First-principles data

At the MACE-MPA-0 (machine-learned potential) level, SnGe2S3 (space group C2/m) shows a shear modulus (Hill average) of 25.04 GPa and a Young's modulus (Hill average) of 65.06 GPa.
According to EAM (force field), FePtPd2Ni4 (space group P4mm) has a shear modulus (Hill average) of 56.88 GPa, a Young's modulus (Hill average) of 153.9 GPa, an elastic constant C11 of 226.1 GPa, an elastic constant C12 of 140.4 GPa, an elastic constant C13 of 158.3 GPa and an elastic constant C33 of 198.5 GPa.
At the MACE-MPA-0 (machine-learned potential) level, Fe4PbSi3 (space group R3) shows a shear modulus (Hill average) of 57.53 GPa, a Young's modulus (Hill average) of 151.9 GPa, an elastic constant C11 of 231.2 GPa, an elastic constant C12 of 97.14 GPa, an elastic constant C13 of 98.18 GPa and an elastic constant C33 of 220.3 GPa.
At the PET-MAD-S 1.6 (machine-learned potential) level, Cd2HgZn2S5 (space group Cm) shows a shear modulus (Hill average) of 20.80 GPa and a Young's modulus (Hill average) of 56.30 GPa.